Computed values

## ordered Sc$_{0.5}$In$_{0.5}$N [No. 166]
PBE results
calculated lowest direct band-gap energy E$_{dir}$: 2.267 eV

## SeTe$_{2}$Zn$_{3}$ [No. 156]
PBE results
calculated lowest direct band-gap energy E$_{dir}$: 0.792 eV